Simulation summary

| crystal | symmetry | case | theory | remark | result |
|---|---|---|---|---|---|
| Al$_2$CuAg | Imm2 | - | PW91 | - | mean atomic volume 15.4 Å3/atom |
| CrSiTe3 | R-3 | Ga substituting for Si, 1 in 6 | DFT (r2SCAN) | doubtful: the moment doesn't fit the electron count, so bands are partly filled on this k-mesh | total spin magnetic moment of the cell 17.88 μ_B; max. atomic spin moment m$_s$ 3.293 μ_B |